First-principles data

compound, symmetry, case, method, remark, total EPC strength λ, electron mean free path at 300 K [nm]
TiLaC, Pmmn, at the lattice parameters of LaScC, PBEsol, -, 0.586, 2.461
ordered V3Ge0.5Si0.5, Pm-3, -, PBEsol, doubtful, 1.561, 0.730
CuAl5, Pmmm, on the lattice of AgAl5, PBEsol, -, 0.584, 11.00
GaIrRuMg, F-43m, at the lattice parameters of MgRuIrSn, PBEsol, -, 0.769, 3.148